Computed values

DFT-PBE gives the (11-20) surface of WMoN2 in P3m1 (4.4 Å film) (remark: doubtful: it includes the strain energy of another functional's geometry) a surface formation energy of 1.31 J/m².
PW91 predicts that trigonal InGaBP3 (11-20) in P3m1, trigonal (t_film = 3.7 Å) has an IP of 5.38 eV.
PBE+D3(BJ) gives a neutral Si vacancy defect (Vac_Si) (site 2 of 2) in monoclinic Si3GeO8 in C2, monoclinic (supercell of 48 atoms) a total spin magnetic moment of the cell of 4 Bohr magnetons and a highest spin moment of any atom of 0.906 Bohr magnetons.
DFT-PBEsol gives the (11-20) surface of rhombohedral lithium gallium telluride (LiGaTe2) in R3m, rhombohedral (t_film = 4.3 Å) a surface formation energy of 0.19 J/m².
DFT-PBEsol gives a neutral O vacancy defect (Vac_O) (site 3 of 4) in orthorhombic hafnium zirconium oxide (HfZrO4) in Pmmn, orthorhombic (supercell of 48 atoms) a displacement d_max of the most displaced host atom of 0.157 Å.
AM05 gives an isolated sheet of copper aluminum sulfide (CuAl2S4) (remark: doubtful) an electron work function of 6.71 eV.
DFT-PBE predicts that a neutral Sn-on-Ge antisite in SnGe in Pmma (32-atom cell) has a density of states within about 0.4 eV of the Fermi energy of 0.126 states/eV per atom.
revPBE predicts that the (001) surface of W2MoSi6 in C222 (19.8 Å film) has an electron work function of 4.31 eV.
SevenNet-l3i5 (machine-learned potential) gives RuCoSi2Sb2 in R3m an incompressibility of 133 GPa.
r2SCAN+rVV10 gives FeMoSi2 in P21 a net magnetization of 0.45 μ_B/atom.
DFT-PBEsol predicts that the (10-10) surface of Ni2In3 in P-3m1 (7.5 Å film) has an electron work function of 4.40 eV.
PBE+D3(BJ) predicts that an isolated sheet of monoclinic Ti2S3Se in Cm, monoclinic (1 ML) has an average nearest-neighbor distance ⟨d_NN⟩ of 2.426 Å, a distance between the outermost atomic planes of 3.167 Å, a lattice parameter along the a axis of 3.339 Å and a unit-cell parameter b of 5.783 Å.
rVV10 gives hexagonal indium gallium sulfide (InGaS2) in P63mc, hexagonal a formation energy per atom of -0.65 eV atom⁻¹.
r2SCAN+SOC gives monoclinic tantalum tungsten carbide (Ta2WC3) in P21/m, monoclinic a density of states within about 0.4 eV of the Fermi energy of 0.372 states/eV per atom.
HSE06@PBE predicts that tetragonal CaSnF2I2 in P4mm, tetragonal has a computed band gap of 2.86 eV.
DFT-PBEsol predicts that zinc-blende InN (110) (t_film = 7.0 Å) has a surface formation energy of 1.45 J/m².
TPSS predicts that Cl substituting for B (next to 4 Hf and 2 Ta) in HfTaB2 in P4/mmm (1 in 16) has a density of states within about 0.4 eV of the Fermi energy of 0.285 states/eV per atom.
PBE+D4+U gives rhombohedral Zn18Te17Cl in R3m, rhombohedral (remark: doubtful) a highest spin moment of any atom of 0.000 Bohr magnetons.
DFT (LDA) predicts that the (010) surface of AlBN2 in Cm (6.7 Å film) has a computed band gap of 2.07 eV.
DFT-PBEsol predicts that hexagonal NiTe (10-10) (t_film = 3.4 Å) has a density of states within about 0.2 eV of the Fermi energy of 0.688 states/eV per atom.
DFT-PBE gives cubic barium titanium tin oxide (Ba2TiSnO6) in Fm-3m, cubic a highest Γ-point phonon frequency of the simulation cell of 707.5 cm^-1.
PBE+D3 predicts that monoclinic AuAsO3 in C2/c, monoclinic has a computed band gap of 1.32 eV.
revPBE+D3(BJ) predicts that MgZnSSe in P3m1 (remark: doubtful: it includes the strain energy of another functional's geometry) has a formation energy per atom of -0.99 eV atom⁻¹.
DFT-PBE predicts that a thin (111)-oriented layer of Ag (approximately 7 Å thick, with Co on the outermost Ag sites) has a net magnetization of 1.25 μ_B/atom.